Relaxed structures from a DFT study of SiH4 adsorbed on Ni-terminated δ-Ni2Si(100) (axes b < a < c) precovered with 5.7 CO per nm²

They can include metastable forms and reference structures, such as a clean host or a free molecule. Learned potentials proposed many of the starting structures, and made any amorphous part.

A slab (C6H4Ni48O6Si25), relaxed in rev-vdW-DF2 with the first 32 atoms held:
89
Lattice="10.2355 0 0 -0.551 10.2207 0 0 0 25" pbc="T T F"
Ni 0.311 1.679 6
Ni 7.85 4.234 6
Ni 5.154 6.789 6
Ni 2.457 9.344 6
Ni 4.737 0.949 6.646
Ni 2.041 3.504 6.646
Ni 9.58 6.059 6.646
Ni 6.883 8.614 6.646
Si 9.008 0.055 6.872
Si 6.311 2.61 6.872
Si 3.615 5.165 6.872
Si 0.918 7.72 6.872
Si 2.542 1.332 7.232
Si -0.155 3.887 7.232
Si 7.384 6.443 7.232
Si 4.687 8.998 7.232
Ni 8.507 2.226 7.459
Ni 5.81 4.782 7.459
Ni 3.114 7.337 7.459
Ni 0.417 9.892 7.459
Ni 6.777 0.401 8.104
Ni 4.081 2.956 8.104
Ni 1.384 5.511 8.104
Ni 8.923 8.067 8.104
Ni 0.762 2.154 8.508
Ni 8.3 4.709 8.508
Ni 5.604 7.264 8.508
Ni 2.907 9.819 8.508
Ni 9.268 0.329 9.154
Ni 6.571 2.884 9.154
Ni 3.874 5.439 9.154
Ni 1.178 7.994 9.154
Si 5.001 1.231 9.297
Si 2.309 3.782 9.296
Si 9.847 6.343 9.302
Si 7.153 8.896 9.302
Si 8.752 2.484 9.742
Si 6.057 5.043 9.733
Si 3.357 7.595 9.742
Si 0.657 10.145 9.742
Ni 2.782 1.585 9.893
Ni 0.098 4.149 9.886
Ni 7.633 6.704 9.896
Ni 4.936 9.263 9.887
Ni 4.549 3.45 10.613
Ni 7.251 0.892 10.653
Ni 1.849 6.011 10.653
Ni 9.395 8.564 10.661
Ni 0.238 1.596 11.089
Ni 7.764 4.154 11.101
Ni 5.078 6.699 11.102
Ni 2.377 9.267 11.089
Ni 4.663 0.881 11.498
Ni 1.979 3.423 11.496
Ni 9.506 5.98 11.496
Ni 6.811 8.533 11.496
Si 6.201 2.502 12.111
Si 10.007 3.799 12.145
Si 3.513 5.048 12.11
Si 0.806 7.597 12.147
Si 4.604 8.918 12.146
Si 8.34 10.156 12.147
Si 2.478 1.263 12.184
Si 7.29 6.342 12.167
Ni 8.451 2.169 12.607
Ni 5.749 4.716 12.642
Ni 3.059 7.278 12.608
Ni 0.361 9.834 12.607
Ni 6.646 0.273 12.973
Ni 3.996 2.866 12.962
Ni 1.267 5.369 12.972
Ni 8.792 7.924 12.976
H 6.133 5.12 14.105
C 8.71 2.339 14.351
C 3.2 7.555 14.352
C 0.543 10.045 14.355
H 3.8 2.663 14.497
C 6.481 0.01 14.716
Si 4.996 3.922 14.709
C 1.054 5.144 14.715
C 8.572 7.648 14.71
O 8.899 2.425 15.483
O 3.263 7.757 15.483
O 0.652 10.178 15.493
H 5.961 3.176 15.566
H 4.202 4.848 15.565
O 0.906 4.987 15.845
O 8.412 7.435 15.829
O 5.83 10.036 15.845

A slab (C6H4Ni48O6Si25), relaxed in rev-vdW-DF2 with the first 32 atoms held:
89
Lattice="10.2355 0 0 -0.551 10.2207 0 0 0 25" pbc="T T F"
Ni 0.311 1.679 6
Ni 7.85 4.234 6
Ni 5.154 6.789 6
Ni 2.457 9.344 6
Ni 4.737 0.949 6.646
Ni 2.041 3.504 6.646
Ni 9.58 6.059 6.646
Ni 6.883 8.614 6.646
Si 9.008 0.055 6.872
Si 6.311 2.61 6.872
Si 3.615 5.165 6.872
Si 0.918 7.72 6.872
Si 2.542 1.332 7.232
Si -0.155 3.887 7.232
Si 7.384 6.443 7.232
Si 4.687 8.998 7.232
Ni 8.507 2.226 7.459
Ni 5.81 4.782 7.459
Ni 3.114 7.337 7.459
Ni 0.417 9.892 7.459
Ni 6.777 0.401 8.104
Ni 4.081 2.956 8.104
Ni 1.384 5.511 8.104
Ni 8.923 8.067 8.104
Ni 0.762 2.154 8.508
Ni 8.3 4.709 8.508
Ni 5.604 7.264 8.508
Ni 2.907 9.819 8.508
Ni 9.268 0.329 9.154
Ni 6.571 2.884 9.154
Ni 3.874 5.439 9.154
Ni 1.178 7.994 9.154
Si 5.001 1.232 9.296
Si 2.309 3.782 9.296
Si 9.847 6.344 9.302
Si 7.153 8.897 9.302
Si 8.752 2.484 9.742
Si 6.058 5.043 9.732
Si 3.358 7.595 9.742
Si 0.658 10.146 9.742
Ni 2.782 1.586 9.893
Ni 0.098 4.151 9.887
Ni 7.633 6.705 9.896
Ni 4.937 9.264 9.887
Ni 4.549 3.451 10.613
Ni 7.252 0.893 10.653
Ni 1.85 6.012 10.653
Ni 9.396 8.566 10.662
Ni 0.24 1.597 11.088
Ni 7.765 4.156 11.101
Ni 5.08 6.7 11.101
Ni 2.38 9.268 11.088
Ni 4.663 0.883 11.497
Ni 1.98 3.426 11.497
Ni 9.506 5.983 11.497
Ni 6.811 8.536 11.497
Si 6.203 2.504 12.11
Si 10.008 3.802 12.146
Si 3.515 5.051 12.111
Si 0.807 7.599 12.148
Si 4.606 8.921 12.146
Si 8.342 10.158 12.148
Si 2.479 1.266 12.183
Si 7.292 6.345 12.169
Ni 8.453 2.171 12.607
Ni 5.75 4.718 12.642
Ni 3.062 7.28 12.607
Ni 0.365 9.836 12.606
Ni 6.646 0.278 12.973
Ni 3.998 2.868 12.962
Ni 1.268 5.374 12.973
Ni 8.793 7.929 12.977
H 6.134 5.123 14.105
C 8.724 2.343 14.349
C 3.221 7.558 14.349
C 0.565 10.045 14.353
H 3.804 2.662 14.497
C 6.463 0.047 14.719
Si 4.999 3.923 14.709
C 1.048 5.178 14.719
C 8.56 7.688 14.714
O 8.923 2.43 15.48
O 3.3 7.759 15.48
O 0.691 10.174 15.489
H 5.965 3.178 15.564
H 4.204 4.847 15.566
O 8.385 7.507 15.837
O 0.89 5.051 15.851
O 5.793 10.104 15.851

A slab (C6H4Ni48O6Si25), relaxed in rev-vdW-DF2 with the first 32 atoms held:
89
Lattice="10.2355 0 0 -0.551 10.2207 0 0 0 25" pbc="T T F"
Ni 0.311 1.679 6
Ni 7.85 4.234 6
Ni 5.154 6.789 6
Ni 2.457 9.344 6
Ni 4.737 0.949 6.646
Ni 2.041 3.504 6.646
Ni 9.58 6.059 6.646
Ni 6.883 8.614 6.646
Si 9.008 0.055 6.872
Si 6.311 2.61 6.872
Si 3.615 5.165 6.872
Si 0.918 7.72 6.872
Si 2.542 1.332 7.232
Si -0.155 3.887 7.232
Si 7.384 6.443 7.232
Si 4.687 8.998 7.232
Ni 8.507 2.226 7.459
Ni 5.81 4.782 7.459
Ni 3.114 7.337 7.459
Ni 0.417 9.892 7.459
Ni 6.777 0.401 8.104
Ni 4.081 2.956 8.104
Ni 1.384 5.511 8.104
Ni 8.923 8.067 8.104
Ni 0.762 2.154 8.508
Ni 8.3 4.709 8.508
Ni 5.604 7.264 8.508
Ni 2.907 9.819 8.508
Ni 9.268 0.329 9.154
Ni 6.571 2.884 9.154
Ni 3.874 5.439 9.154
Ni 1.178 7.994 9.154
Si 5.008 1.231 9.289
Si 2.305 3.782 9.295
Si 9.848 6.344 9.29
Si 7.155 8.901 9.308
Si 8.74 2.485 9.746
Si 6.054 5.037 9.739
Si 3.355 7.594 9.739
Si 0.662 10.138 9.747
Ni 2.787 1.583 9.88
Ni 0.084 4.145 9.879
Ni 7.636 6.709 9.885
Ni 4.94 9.262 9.886
Ni 4.541 3.446 10.638
Ni 1.849 5.998 10.64
Ni 7.245 0.913 10.679
Ni 9.41 8.561 10.68
Ni 5.133 6.768 11.02
Ni 0.193 1.555 11.107
Ni 7.726 4.147 11.135
Ni 2.375 9.214 11.139
Ni 4.669 0.881 11.477
Ni 1.906 3.357 11.479
Ni 9.52 5.984 11.477
Ni 6.825 8.551 11.506
Si 2.454 1.198 12.143
Si 9.955 3.79 12.141
Si 3.406 4.943 12.086
Si 7.328 6.346 12.143
Si 4.596 8.934 12.145
Si 6.172 2.532 12.191
Si 0.849 7.575 12.197
Si 8.336 10.148 12.18
Ni 8.425 2.158 12.64
Ni 5.647 4.819 12.563
Ni 3.161 7.174 12.566
Ni 0.351 9.807 12.642
Ni 6.628 0.278 12.992
Ni 3.936 2.79 12.959
Ni 1.23 5.352 12.96
Ni 8.811 7.906 12.993
H 5.945 4.959 14.051
Si 4.661 6.265 14.145
H 3.289 7.475 14.056
C 8.626 2.393 14.384
C 0.537 10.051 14.386
H 5.638 7.295 14.611
C 6.419 0.04 14.734
C 3.776 2.604 14.712
C 1.081 5.139 14.711
C 8.609 7.64 14.732
H 4.034 5.599 15.324
O 8.745 2.539 15.519
O 0.643 10.205 15.521
O 3.678 2.46 15.849
O 0.967 4.996 15.846
O 8.482 7.44 15.857
O 5.718 10.105 15.864

A slab (C6H4Ni48O6Si25), relaxed in rev-vdW-DF2 with the first 32 atoms held:
89
Lattice="10.2355 0 0 -0.551 10.2207 0 0 0 25" pbc="T T F"
Ni 0.311 1.679 6
Ni 7.85 4.234 6
Ni 5.154 6.789 6
Ni 2.457 9.344 6
Ni 4.737 0.949 6.646
Ni 2.041 3.504 6.646
Ni 9.58 6.059 6.646
Ni 6.883 8.614 6.646
Si 9.008 0.055 6.872
Si 6.311 2.61 6.872
Si 3.615 5.165 6.872
Si 0.918 7.72 6.872
Si 2.542 1.332 7.232
Si -0.155 3.887 7.232
Si 7.384 6.443 7.232
Si 4.687 8.998 7.232
Ni 8.507 2.226 7.459
Ni 5.81 4.782 7.459
Ni 3.114 7.337 7.459
Ni 0.417 9.892 7.459
Ni 6.777 0.401 8.104
Ni 4.081 2.956 8.104
Ni 1.384 5.511 8.104
Ni 8.923 8.067 8.104
Ni 0.762 2.154 8.508
Ni 8.3 4.709 8.508
Ni 5.604 7.264 8.508
Ni 2.907 9.819 8.508
Ni 9.268 0.329 9.154
Ni 6.571 2.884 9.154
Ni 3.874 5.439 9.154
Ni 1.178 7.994 9.154
Si 5.007 1.236 9.317
Si 2.311 3.789 9.31
Si 9.854 6.344 9.322
Si 7.145 8.89 9.254
Si 8.753 2.491 9.732
Si 6.049 5.035 9.74
Si 3.353 7.589 9.741
Si 0.666 10.152 9.733
Ni 2.798 1.595 9.897
Ni 0.095 4.157 9.9
Ni 7.636 6.693 9.88
Ni 4.925 9.26 9.877
Ni 7.229 0.917 10.637
Ni 9.416 8.544 10.64
Ni 4.56 3.45 10.679
Ni 1.85 6.019 10.682
Ni 0.246 1.614 11.085
Ni 7.763 4.142 11.098
Ni 5.04 6.671 11.126
Ni 2.366 9.253 11.099
Ni 6.783 8.507 11.415
Ni 4.685 0.85 11.524
Ni 1.973 3.427 11.503
Ni 9.488 5.998 11.533
Si 8.373 10.187 12.003
Si 7.277 6.328 12.138
Si 4.58 8.883 12.135
Si 2.466 1.233 12.152
Si 6.194 2.454 12.181
Si 9.989 3.804 12.156
Si 3.492 5.036 12.177
Si 0.766 7.594 12.194
Ni 8.44 2.158 12.601
Ni 5.745 4.69 12.642
Ni 3.024 7.27 12.643
Ni 0.351 9.825 12.602
Ni 6.735 0.127 12.942
Ni 8.652 8.01 12.946
Ni 3.947 2.801 12.995
Ni 1.246 5.361 12.999
C 8.564 2.328 14.359
C 5.938 4.871 14.394
C 3.169 7.511 14.392
H 8.522 7.716 14.436
C 0.478 10.011 14.358
H 5.89 10.206 14.43
Si 7.149 8.9 14.508
C 3.759 2.503 14.731
C 1.068 5.061 14.736
H 6.189 7.888 15.036
O 8.63 2.459 15.5
O 6.054 4.959 15.535
O 3.226 7.668 15.531
O 0.571 10.131 15.498
H 7.802 9.595 15.659
O 3.633 2.288 15.854
O 0.958 4.839 15.859

A slab (C6H4Ni48O6Si25), relaxed in rev-vdW-DF2 with the first 32 atoms held:
89
Lattice="10.2355 0 0 -0.551 10.2207 0 0 0 25" pbc="T T F"
Ni 0.311 1.679 6
Ni 7.85 4.234 6
Ni 5.154 6.789 6
Ni 2.457 9.344 6
Ni 4.737 0.949 6.646
Ni 2.041 3.504 6.646
Ni 9.58 6.059 6.646
Ni 6.883 8.614 6.646
Si 9.008 0.055 6.872
Si 6.311 2.61 6.872
Si 3.615 5.165 6.872
Si 0.918 7.72 6.872
Si 2.542 1.332 7.232
Si -0.155 3.887 7.232
Si 7.384 6.443 7.232
Si 4.687 8.998 7.232
Ni 8.507 2.226 7.459
Ni 5.81 4.782 7.459
Ni 3.114 7.337 7.459
Ni 0.417 9.892 7.459
Ni 6.777 0.401 8.104
Ni 4.081 2.956 8.104
Ni 1.384 5.511 8.104
Ni 8.923 8.067 8.104
Ni 0.762 2.154 8.508
Ni 8.3 4.709 8.508
Ni 5.604 7.264 8.508
Ni 2.907 9.819 8.508
Ni 9.268 0.329 9.154
Ni 6.571 2.884 9.154
Ni 3.874 5.439 9.154
Ni 1.178 7.994 9.154
Si 5.002 1.224 9.303
Si 2.304 3.783 9.305
Si 9.845 6.337 9.308
Si 7.143 8.892 9.303
Si 6.058 5.046 9.723
Si 0.668 10.154 9.724
Si 8.724 2.459 9.797
Si 3.326 7.564 9.809
Ni 2.803 1.604 9.899
Ni 0.069 4.123 9.896
Ni 7.643 6.716 9.899
Ni 4.905 9.227 9.898
Ni 7.165 0.813 10.556
Ni 1.773 5.923 10.572
Ni 4.574 3.48 10.671
Ni 9.425 8.581 10.671
Ni 0.344 1.628 11.053
Ni 7.788 4.266 11.063
Ni 5.18 6.725 11.072
Ni 2.383 9.367 11.083
Ni 4.709 0.902 11.509
Ni 2.004 3.462 11.509
Ni 9.549 6.018 11.514
Ni 6.838 8.575 11.508
Si 8.384 10.196 12.127
Si 2.51 1.284 12.176
Ni 8.476 2.195 12.206
Si 6.235 2.534 12.156
Si -0.189 3.85 12.205
Si 3.543 5.08 12.176
Si 7.344 6.401 12.175
Ni 3.081 7.299 12.233
Si 0.839 7.645 12.201
Si 4.656 8.966 12.216
Ni 0.388 9.89 12.65
Ni 5.798 4.764 12.653
Ni 6.753 0.365 12.949
Ni 3.994 2.855 12.995
Ni 1.34 5.454 12.96
Ni 8.829 7.974 12.995
C 0.945 0.08 14.373
C 6.043 4.949 14.399
C 6.799 0.34 14.716
C 3.8 2.639 14.742
C 1.263 5.248 14.715
C 8.632 7.766 14.742
H 3.355 9.662 15.033
H 4.201 7.401 15.255
O 0.889 0.381 15.483
O 6.198 5.047 15.535
O 6.857 0.331 15.865
O 3.67 2.492 15.875
O 1.212 5.075 15.851
O 8.499 7.624 15.876
H 1.918 7.924 15.922
Si 3.317 8.432 15.878
H 3.797 8.75 17.25

A slab (C6H4Ni48O6Si25), relaxed in rev-vdW-DF2 with the first 32 atoms held:
89
Lattice="10.2355 0 0 -0.551 10.2207 0 0 0 27.5" pbc="T T F"
Ni 0.311 1.679 6
Ni 7.85 4.234 6
Ni 5.154 6.789 6
Ni 2.457 9.344 6
Ni 4.737 0.949 6.646
Ni 2.041 3.504 6.646
Ni 9.58 6.059 6.646
Ni 6.883 8.614 6.646
Si 9.008 0.055 6.872
Si 6.311 2.61 6.872
Si 3.615 5.165 6.872
Si 0.918 7.72 6.872
Si 2.542 1.332 7.232
Si -0.155 3.887 7.232
Si 7.384 6.443 7.232
Si 4.687 8.998 7.232
Ni 8.507 2.226 7.459
Ni 5.81 4.782 7.459
Ni 3.114 7.337 7.459
Ni 0.417 9.892 7.459
Ni 6.777 0.401 8.104
Ni 4.081 2.956 8.104
Ni 1.384 5.511 8.104
Ni 8.923 8.067 8.104
Ni 0.762 2.154 8.508
Ni 8.3 4.709 8.508
Ni 5.604 7.264 8.508
Ni 2.907 9.819 8.508
Ni 9.268 0.329 9.154
Ni 6.571 2.884 9.154
Ni 3.874 5.439 9.154
Ni 1.178 7.994 9.154
Si 5.002 1.226 9.3
Si 2.306 3.784 9.294
Si 9.842 6.338 9.301
Si 7.142 8.889 9.303
Si 6.043 5.036 9.736
Si 3.355 7.582 9.737
Si 8.731 2.47 9.795
Si 0.648 10.128 9.796
Ni 2.792 1.597 9.893
Ni 0.096 4.152 9.894
Ni 7.613 6.685 9.894
Ni 4.917 9.239 9.896
Ni 7.181 0.809 10.565
Ni 9.308 8.492 10.565
Ni 4.573 3.462 10.672
Ni 1.862 6.032 10.672
Ni 0.345 1.713 11.056
Ni 7.785 4.252 11.074
Ni 5.092 6.722 11.079
Ni 2.478 9.278 11.077
Ni 4.696 0.909 11.503
Ni 2.022 3.485 11.497
Ni 9.543 6.017 11.504
Ni 6.823 8.553 11.51
Si 2.502 1.275 12.177
Ni 8.471 2.175 12.233
Si 6.233 2.527 12.16
Si -0.207 3.847 12.18
Si 3.541 5.087 12.159
Si 7.345 6.409 12.186
Si 0.839 7.637 12.168
Si 4.657 8.96 12.189
Ni 0.366 9.852 12.237
Si 8.358 10.174 12.18
Ni 5.791 4.763 12.629
Ni 3.099 7.316 12.629
Ni 6.715 0.352 12.956
Ni 3.985 2.859 12.996
Ni 1.296 5.414 12.996
Ni 8.872 8.003 12.953
C 5.989 4.988 14.375
C 3.34 7.531 14.37
C 6.643 0.343 14.725
C 3.754 2.636 14.739
C 1.101 5.221 14.747
C 8.801 7.933 14.719
O 6.107 5.131 15.511
O 3.5 7.659 15.502
O 6.591 0.363 15.873
O 3.589 2.475 15.865
O 0.966 5.101 15.882
O 8.756 7.882 15.867
H 1.347 9.57 16.775
Si 0.822 9.493 18.172
H -0.501 10.176 18.229
H 0.667 8.063 18.557
H 1.778 10.167 19.093

A slab (C6H4Ni48O6Si25), relaxed in rev-vdW-DF2 with the first 32 atoms held:
89
Lattice="10.2355 0 0 -0.551 10.2207 0 0 0 27.5" pbc="T T F"
Ni 0.311 1.679 6
Ni 7.85 4.234 6
Ni 5.154 6.789 6
Ni 2.457 9.344 6
Ni 4.737 0.949 6.646
Ni 2.041 3.504 6.646
Ni 9.58 6.059 6.646
Ni 6.883 8.614 6.646
Si 9.008 0.055 6.872
Si 6.311 2.61 6.872
Si 3.615 5.165 6.872
Si 0.918 7.72 6.872
Si 2.542 1.332 7.232
Si -0.155 3.887 7.232
Si 7.384 6.443 7.232
Si 4.687 8.998 7.232
Ni 8.507 2.226 7.459
Ni 5.81 4.782 7.459
Ni 3.114 7.337 7.459
Ni 0.417 9.892 7.459
Ni 6.777 0.401 8.104
Ni 4.081 2.956 8.104
Ni 1.384 5.511 8.104
Ni 8.923 8.067 8.104
Ni 0.762 2.154 8.508
Ni 8.3 4.709 8.508
Ni 5.604 7.264 8.508
Ni 2.907 9.819 8.508
Ni 9.268 0.329 9.154
Ni 6.571 2.884 9.154
Ni 3.874 5.439 9.154
Ni 1.178 7.994 9.154
Si 5.002 1.226 9.303
Si 2.306 3.784 9.292
Si 9.842 6.338 9.301
Si 7.143 8.888 9.306
Si 6.043 5.036 9.736
Si 3.355 7.582 9.736
Si 8.73 2.47 9.796
Si 0.648 10.128 9.796
Ni 2.793 1.597 9.894
Ni 0.096 4.152 9.893
Ni 7.612 6.685 9.897
Ni 4.917 9.239 9.897
Ni 7.181 0.809 10.565
Ni 9.308 8.492 10.565
Ni 4.575 3.463 10.672
Ni 1.863 6.032 10.672
Ni 0.345 1.714 11.056
Ni 7.784 4.252 11.075
Ni 5.092 6.724 11.079
Ni 2.479 9.279 11.075
Ni 4.695 0.911 11.508
Ni 2.022 3.486 11.495
Ni 9.544 6.016 11.504
Ni 6.824 8.551 11.515
Si 2.502 1.277 12.178
Ni 8.471 2.175 12.235
Si 6.233 2.529 12.165
Si 10.027 3.846 12.179
Si 3.541 5.088 12.157
Si 7.349 6.408 12.19
Si 0.841 7.637 12.165
Si 4.656 8.96 12.19
Ni 0.368 9.853 12.235
Si 8.361 10.174 12.178
Ni 5.79 4.765 12.631
Ni 3.098 7.316 12.631
Ni 6.718 0.352 12.955
Ni 3.984 2.863 12.996
Ni 1.295 5.411 12.996
Ni 8.877 8.004 12.955
C 5.982 4.999 14.376
C 3.325 7.518 14.376
C 6.658 0.304 14.723
C 3.76 2.636 14.738
C 1.102 5.172 14.742
C 8.821 7.964 14.723
O 6.093 5.151 15.511
O 3.475 7.633 15.511
O 6.617 0.282 15.871
O 3.603 2.468 15.865
O 0.967 5.005 15.871
O 8.788 7.946 15.872
H 9.926 0.962 17.001
Si -0.003 0.818 18.456
H 0.59 10.1 18.621
H 0.357 2.151 19.013
H 9.036 0.283 19.159

A slab (C6Ni48O6Si24), relaxed in rev-vdW-DF2 with the first 32 atoms held:
84
Lattice="10.2355 0 0 -0.551 10.2207 0 0 0 25" pbc="T T F"
Ni 0.311 1.679 6
Ni 7.85 4.234 6
Ni 5.154 6.789 6
Ni 2.457 9.344 6
Ni 4.737 0.949 6.646
Ni 2.041 3.504 6.646
Ni 9.58 6.059 6.646
Ni 6.883 8.614 6.646
Si 9.008 0.055 6.872
Si 6.311 2.61 6.872
Si 3.615 5.165 6.872
Si 0.918 7.72 6.872
Si 2.542 1.332 7.232
Si -0.155 3.887 7.232
Si 7.384 6.443 7.232
Si 4.687 8.998 7.232
Ni 8.507 2.226 7.459
Ni 5.81 4.782 7.459
Ni 3.114 7.337 7.459
Ni 0.417 9.892 7.459
Ni 6.777 0.401 8.104
Ni 4.081 2.956 8.104
Ni 1.384 5.511 8.104
Ni 8.923 8.067 8.104
Ni 0.762 2.154 8.508
Ni 8.3 4.709 8.508
Ni 5.604 7.264 8.508
Ni 2.907 9.819 8.508
Ni 9.268 0.329 9.154
Ni 6.571 2.884 9.154
Ni 3.874 5.439 9.154
Ni 1.178 7.994 9.154
Si 4.998 1.234 9.32
Si 2.311 3.78 9.32
Si 9.848 6.34 9.3
Si 7.149 8.898 9.301
Si 8.758 2.48 9.734
Si 3.354 7.601 9.734
Si 0.65 10.137 9.746
Si 6.042 5.025 9.795
Ni 2.764 1.567 9.906
Ni 0.102 4.153 9.895
Ni 7.63 6.703 9.893
Ni 4.938 9.269 9.894
Ni 4.485 3.383 10.515
Ni 7.242 0.938 10.679
Ni 1.894 6.004 10.677
Ni 9.394 8.563 10.663
Ni 0.246 1.6 11.081
Ni 7.869 4.154 11.083
Ni 5.077 6.804 11.079
Ni 2.385 9.273 11.081
Ni 4.673 0.883 11.528
Ni 1.976 3.437 11.529
Ni 9.528 6.006 11.497
Ni 6.831 8.562 11.498
Si 0.823 7.611 12.143
Si 8.354 10.174 12.142
Si 2.49 1.279 12.208
Si 6.212 2.507 12.211
Si 10.027 3.812 12.163
Ni 5.749 4.717 12.219
Si 3.517 5.059 12.206
Si 7.314 6.37 12.175
Si 4.614 8.942 12.162
Ni 8.481 2.177 12.636
Ni 3.07 7.305 12.633
Ni 0.372 9.842 12.595
Ni 4.008 2.881 12.859
Ni 6.666 0.277 13.002
Ni 1.264 5.396 13.001
Ni 8.809 7.949 12.986
C 0.581 10.025 14.343
C 8.713 2.336 14.384
C 3.265 7.499 14.382
C 0.953 5.245 14.738
C 8.598 7.735 14.731
C 5.951 10.206 14.741
O 8.871 2.41 15.521
O 3.379 7.618 15.521
O 0.72 10.127 15.481
O 0.73 5.139 15.861
O 8.458 7.585 15.863
O 5.84 9.996 15.866
